ZnPb3 [Fm-3m] by revPBE -> density of states within about 0.2 eV of the Fermi level 0.505 states/eV per atom, mean Fermi velocity 9.670 10⁵ m/s
A15 Nb3Si by GGA-PBE (remark: doubtful) -> density of states within about 0.2 eV of the Fermi level 1.295 states/eV per atom
tetragonal TiNbN2 [I4_1/amd, No. 141] by r2SCAN meta-GGA -> density of states within about 0.2 eV of the Fermi level 0.444 states/eV per atom, energy relative to the Pmm2 structure -105.4 meV/atom
PdNi [P-6m2] by GGA-PBE -> density of states within about 0.2 eV of the Fermi level 2.016 states/eV per atom, mean Fermi velocity 1.926 10⁵ m/s, spin polarisation near the Fermi level -84.33 %, largest spin moment on one atom 0.839 μB
rutile tungsten dioxide [P4_2/mnm, No. 136] by PW91+SOC -> density of states within about 0.2 eV of the Fermi level 0.255 states/eV per atom
trigonal GaAlNAs [P3m1, No. 156], cell parameters taken from GaAlNP by GGA-PBE -> density of states within about 0.2 eV of the Fermi level 0.099 states/eV per atom
rock-salt aluminum arsenide by PBE+D3(BJ) -> density of states within about 0.2 eV of the Fermi level 0.390 states/eV per atom, mean Fermi velocity 7.571 10⁵ m/s
tetragonal Sc2V2PdCu [P4/mmm, No. 123] by WC -> density of states within about 0.2 eV of the Fermi level 0.844 states/eV per atom
TaTi2C3 [Immm] by GGA-PBE -> density of states within about 0.2 eV of the Fermi level 0.272 states/eV per atom
ZrMoN2 [P-6m2] by LAK -> density of states within about 0.2 eV of the Fermi level 0.170 states/eV per atom, mean Fermi velocity 2.109 10⁵ m/s
hexagonal Cd3Y2Al3 [P-6m2, No. 187] by GGA-PBEsol -> density of states within about 0.2 eV of the Fermi level 0.556 states/eV per atom
face-centered cubic rhodium by GGA-PBEsol -> density of states within about 0.2 eV of the Fermi level 1.286 states/eV per atom, mean Fermi velocity 6.146 10⁵ m/s, shear modulus (Hill average) 170.6 GPa, Young's modulus (Hill average) 428.1 GPa, elastic constant C11 461.2 GPa, elastic constant C12 205.9 GPa; vs lab value: shear modulus 147 GPa (fcc, 298 K, annealed), Young's modulus 386 GPa (293 K, 99% purity), C11 413 GPa (fcc, 300 K), C12 194 GPa (single crystal)
trigonal TiVNbN3 [P3m1, No. 156] by BLYP -> density of states within about 0.2 eV of the Fermi level 0.578 states/eV per atom
B2 TiCo [Pm-3m, No. 221] by PW91 -> density of states within about 0.2 eV of the Fermi level 0.977 states/eV per atom, mean Fermi velocity 3.322 10⁵ m/s, spin polarisation near the Fermi level 31.55 %, largest spin moment on one atom 0.854 μB
rock-salt LaP [Fm-3m] by GGA-PBE (remark: doubtful) -> density of states within about 0.2 eV of the Fermi level 0.100 states/eV per atom
orthorhombic GeSi2C2Sn [Imm2, No. 44], (010) in-plane biaxial strain of +1.5% by r2SCAN meta-GGA -> density of states within about 0.2 eV of the Fermi level 0.237 states/eV per atom, mean in-plane stress, positive in tension 3.943 GPa
tetragonal Y2Tl5In [I4/mmm, No. 139] by GGA-PBE (remark: doubtful) -> density of states within about 0.2 eV of the Fermi level 0.490 states/eV per atom
Bi2RuFeO6 [C2/m], at 3 GPa by GGA-PBEsol -> density of states within about 0.2 eV of the Fermi level 0.616 states/eV per atom, spin polarisation near the Fermi level -31.71 %, largest spin moment on one atom 2.838 μB
orthorhombic CaSrRu2O6 [Imm2, No. 44] by PW91 -> density of states within about 0.2 eV of the Fermi level 0.447 states/eV per atom, spin polarisation near the Fermi level -44.28 %, largest spin moment on one atom 1.284 μB
hcp cobalt by GGA-PBEsol -> density of states within about 0.2 eV of the Fermi level 0.855 states/eV per atom, spin polarisation near the Fermi level -62.75 %, largest spin moment on one atom 1.580 μB; vs lab value: ordered moment 1.72 μB (for Co, 0 K, neutron diffraction)
tetragonal Pt6GeSb [I4mm, No. 107] by DFT-LDA -> density of states within about 0.2 eV of the Fermi level 0.686 states/eV per atom
trigonal GeSn4C [P3m1, No. 156] by r2SCAN meta-GGA -> density of states within about 0.2 eV of the Fermi level 0.184 states/eV per atom
monoclinic Mn4Pd2AlBi [Cm, No. 8] by GGA-PBEsol (remark: not the ground state) -> density of states within about 0.2 eV of the Fermi level 0.886 states/eV per atom, spin polarisation near the Fermi level -46.57 %, largest spin moment on one atom 3.442 μB
VNbCN [P3m1], +3% biaxial strain in the (0001) plane, other dimensions held by DFT-LDA -> density of states within about 0.2 eV of the Fermi level 0.605 states/eV per atom, mean Fermi velocity 3.278 10⁵ m/s